DFT results

According to MACE-MPA-0 (machine-learned potential), LuAlO₃ (space group R3̄c, no. 167) has an enthalpy of formation of -3.47 eV atom⁻¹.
At the DFT (PBE) level, YCo₁₂B₆ (space group R3̄m, no. 166) shows an enthalpy of formation of -0.35 eV atom⁻¹.
According to DFT (PBE), Au₄Al₅Ga₃ (space group P4̄2m, no. 111) (ordering with P4̄2m symmetry, 58% of pairs unlike) has an enthalpy of formation of -0.35 eV atom⁻¹.
According to AM05, MnCoAgGe (space group F4̄3m, no. 216) has an enthalpy of formation of 0.20 eV atom⁻¹.
According to DFT (PBE), MnCd₂Ge (space group P4̄2m, no. 111) has an enthalpy of formation of 0.20 eV atom⁻¹.
At the PET-OMat-S (machine-learned potential) level, WVC (space group Pna2₁, no. 33) shows an enthalpy of formation of -0.33 eV atom⁻¹.
According to SevenNet-l3i5 (machine-learned potential), Cs₂RbBr₃ (space group I4/mmm, no. 139) has an enthalpy of formation of -1.86 eV atom⁻¹.
At the SevenNet-0 (machine-learned potential) level, Mg₅Cd₂O₇ (space group C2/m, no. 12) shows an enthalpy of formation of -2.18 eV atom⁻¹.
At the PBE+U level, La₃Fe₅ZrO₁₄ (space group P321, no. 150) shows an enthalpy of formation of -2.71 eV atom⁻¹.
According to DFT (r2SCAN), Ge₂Mo₃C₃Sn₂ (space group P3m1, no. 156) (remark: doubtful: it includes the strain energy of another functional's geometry) has an enthalpy of formation of 0.50 eV atom⁻¹.
At the PET-MAD-S 1.6 (machine-learned potential) level, Cs₂Ga₂Br₃F₃ (space group R3m, no. 160) shows an enthalpy of formation of -2.05 eV atom⁻¹.
At the DFT (PBE) level, TaSi₄C₅ (space group P3m1, no. 156) shows an enthalpy of formation of -0.11 eV atom⁻¹.